First-principles data

PBEsol gives N substituting for O (site 1 of 2) in AuBiOSe in P21 (1 in 8) a cell length a of 5.629 angstrom, a unit-cell parameter b of 5.686 angstrom, a unit-cell parameter c of 10.49 angstrom, an average nearest-neighbor distance at the 8-coordinate dopant site of 2.572 angstrom and a change in average atomic volume of 0.872 %.

r²SCAN predicts that Sn2GeTe4 in P-1 has a cell length a of 4.186 angstrom, a unit-cell parameter b of 7.383 angstrom and a unit-cell parameter c of 8.283 angstrom.

r²SCAN gives substitutional Br on the Cl site in ClCuH3N in I213 (1/8 substitution) a cell length a of 8.405 angstrom, an avg. dopant–NN distance of 2.229 angstrom and a change in average atomic volume of 1.563 %.

r²SCAN gives Hf substituting for Ti (site 2 of 2) in Ti3VC3 in Cmcm (1 in 12) a cell length a of 8.266 angstrom, a unit-cell parameter b of 8.740 angstrom, a unit-cell parameter c of 4.392 angstrom, an average nearest-neighbor distance at the 5-coordinate dopant site of 2.240 angstrom and a change in average atomic volume of 1.740 %.